Simulation summary

Q: What does r2SCAN+U give for a neutral missing oxygen atom in cubic perovskite strontium manganite (in the oxygen-rich limit)?
A: The defect formation energy is 2.0 eV.

Task: estimate the PySCF (PBE0-D3 in an embedded cluster) result for the C₂H₄ adsorbate at the calcium center in the (001) surface of MgO strained by −2%.
Answer: binding energy 0.326 eV

Task: estimate the PBEsol with the dimer method result for the Tl primary knock-on atom in AlAs.
Answer: barrier against return 0.0702 eV

Q: What does DFT (PBE) give for the (100) B4 La1 Ru4 surface in P4₂/n, #86?
A: The surface energy is 2.2 J/m2.